First-principles data

| compound | space group | case | theory | result |
|---|---|---|---|---|
| omega-phase Ti | - | (112̄0) slab, film thickness 6.9 Å | PBE | average nearest-neighbor distance 2.662 Å; geometric slab thickness excluding atomic radii 4.453 Å; shortest interatomic distance 2.577 Å |
| Bi₂In₂Ni₃ | C2/m | (1 1 0) slab, film thickness 8.0 Å | PBE | average nearest-neighbor distance 2.631 Å; geometric slab thickness excluding atomic radii 7.188 Å; shortest interatomic distance 2.574 Å |
| Al₃NiPt | P3m1 | (112̄0) slab, film thickness 6.2 Å | PBE | average nearest-neighbor distance 2.468 Å; geometric slab thickness excluding atomic radii 4.247 Å; shortest interatomic distance 2.404 Å |
| NiPdGeSi | Pmn2₁ | (1 0 0) slab, film thickness 8.4 Å | PBE | average nearest-neighbor distance 2.352 Å; geometric slab thickness excluding atomic radii 6.827 Å; shortest interatomic distance 2.221 Å |
| MoTa | Cmmm | (1 0 0) slab, film thickness 9.6 Å | PBEsol | average nearest-neighbor distance 2.671 Å; geometric slab thickness excluding atomic radii 7.875 Å; shortest interatomic distance 2.616 Å |
| ThGe₂ | Cmcm | (0 0 1) slab, film thickness 9.9 Å | r2SCAN | average nearest-neighbor distance 2.738 Å; geometric slab thickness excluding atomic radii 8.101 Å; shortest interatomic distance 2.488 Å |
| NbTiSi₄ | F222 | (1 1 0) slab, film thickness 8.3 Å | PBEsol | average nearest-neighbor distance 2.509 Å; geometric slab thickness excluding atomic radii 7.205 Å; shortest interatomic distance 2.469 Å |
| TiSiO₄ | Cmmm | (0 1 0) slab, film thickness 6.2 Å | LDA | average nearest-neighbor distance 1.769 Å; geometric slab thickness excluding atomic radii 5.653 Å; shortest interatomic distance 1.673 Å |
| HgCd₃Te₄ | Cm | (0 1 0) slab, film thickness 4.6 Å | PBEsol | average nearest-neighbor distance 2.740 Å; geometric slab thickness excluding atomic radii 2.831 Å; shortest interatomic distance 2.737 Å |
| InSb₃Te₆ | Cm | isolated sheet, 2-layer stack | PBE+D3(BJ) | average nearest-neighbor distance 2.984 Å; thickness t measured between outermost atomic centres 17.28 Å; average interlayer spacing 9.950 Å |
| CdNa₂Si | F4̄3m | (1 1 0) slab, film thickness 9.9 Å | PBE | average nearest-neighbor distance 2.847 Å; geometric slab thickness excluding atomic radii 8.950 Å; shortest interatomic distance 2.746 Å |
| NiFe₂ | P3̄m1 | (0001) slab, film thickness 7.4 Å | PBE | average nearest-neighbor distance 2.375 Å; geometric slab thickness excluding atomic radii 6.284 Å; shortest interatomic distance 2.311 Å |
| WTeO₆ | R3̄ | (101̄0) slab, film thickness 4.4 Å | PBEsol | average nearest-neighbor distance 1.840 Å; geometric slab thickness excluding atomic radii 6.364 Å; shortest interatomic distance 1.688 Å |
| Pt₂SSe₃ | Pm | isolated sheet, 2-layer stack | rev-vdW-DF2 | average nearest-neighbor distance 2.470 Å; thickness t measured between outermost atomic centres 7.861 Å; average interlayer spacing 5.140 Å |
| B1 CdO | - | (1 1 0) slab, film thickness 15.2 Å | PBE | average nearest-neighbor distance 2.328 Å; geometric slab thickness excluding atomic radii 13.29 Å; shortest interatomic distance 2.269 Å |
| FeCo | - | thin (110)-oriented layer, ~8 Å thick, outermost Fe replaced by Ga | PBEsol | average nearest-neighbor distance 2.377 Å; thickness t measured between outermost atomic centres 6.179 Å; nearest-neighbour separation between a substitutional atom and the host film 2.437 Å |
| SnPb₄Te₅ | R3̄m | (112̄0) slab, film thickness 4.5 Å | r2SCAN | average nearest-neighbor distance 3.016 Å; geometric slab thickness excluding atomic radii 2.402 Å; shortest interatomic distance 2.943 Å |
| GeSiO4 | C2221 | (110) surface, 15.2 Å film | PBE | average nearest-neighbor distance 1.653 Å; geometric slab thickness excluding atomic radii 14.09 Å; shortest interatomic distance 1.610 Å |
| W₂S₃Se | Cm | isolated sheet, 2-layer stack | PBE+D3(BJ) | average nearest-neighbor distance 2.428 Å; thickness t measured between outermost atomic centres 9.500 Å; average interlayer spacing 6.191 Å |
| MnCo₂Ti | Fm3̄m | (1 1 0) slab, film thickness 8.0 Å | LDA | average nearest-neighbor distance 2.381 Å; geometric slab thickness excluding atomic radii 6.236 Å; shortest interatomic distance 2.298 Å |
| InScO₃ | R3̄ | (0001) slab, film thickness 9.5 Å | LDA | average nearest-neighbor distance 2.038 Å; geometric slab thickness excluding atomic radii 7.188 Å; shortest interatomic distance 1.969 Å |
| Sb2SeTe2 | R3m | sheet, 2 layers | PBE+D3(BJ) | average nearest-neighbor distance 2.946 Å; thickness t measured between outermost atomic centres 17.04 Å; average interlayer spacing 9.784 Å |
| Ni | Fm3̄m | (0 0 1) slab, film thickness 5.2 Å | PBEsol | average nearest-neighbor distance 2.413 Å; geometric slab thickness excluding atomic radii 3.361 Å; shortest interatomic distance 2.413 Å |
| Al₅GaN₆ | P31m | (101̄0) slab, film thickness 14.1 Å | PBEsol | average nearest-neighbor distance 1.865 Å; geometric slab thickness excluding atomic radii 12.61 Å; shortest interatomic distance 1.789 Å |
| Au₂Sc₃CsTe₆ | C2/m | (1 1 0) slab, film thickness 8.0 Å | LDA | average nearest-neighbor distance 2.781 Å; geometric slab thickness excluding atomic radii 8.227 Å; shortest interatomic distance 2.576 Å |
| α-GeTe | R3m | (11-20) surface, 12.7 Å film | PBE | average nearest-neighbor distance 2.807 Å; geometric slab thickness excluding atomic radii 10.81 Å; shortest interatomic distance 2.784 Å |
| ZrSiSe | P4/nmm | (0 0 1) slab, film thickness 16.7 Å | PBEsol | average nearest-neighbor distance 2.687 Å; geometric slab thickness excluding atomic radii 14.78 Å; shortest interatomic distance 2.548 Å |
| AlIn₃Sc₂N₆ | C2/m | (0 1 0) slab, film thickness 9.6 Å | r2SCAN | average nearest-neighbor distance 2.126 Å; geometric slab thickness excluding atomic radii 7.956 Å; shortest interatomic distance 1.973 Å |
| AlGa₂As₃ | Imm2 | (1 0 0) slab, film thickness 6.0 Å | PBEsol | average nearest-neighbor distance 2.455 Å; geometric slab thickness excluding atomic radii 4.507 Å; shortest interatomic distance 2.441 Å |
| orthorhombic RuB₂ | - | (1 0 0) slab, film thickness 5.7 Å | r2SCAN | average nearest-neighbor distance 1.852 Å; geometric slab thickness excluding atomic radii 4.126 Å; shortest interatomic distance 1.701 Å |
| B2 WMo | Pm-3m | (110) surface, 4.5 Å film | PBE | average nearest-neighbor distance 2.583 Å; geometric slab thickness excluding atomic radii 2.130 Å; shortest interatomic distance 2.583 Å |
| CoNiSi4 | P4/nmm | (100) surface, 3.8 Å film | PBE | average nearest-neighbor distance 2.264 Å; geometric slab thickness excluding atomic radii 2.559 Å; shortest interatomic distance 2.198 Å |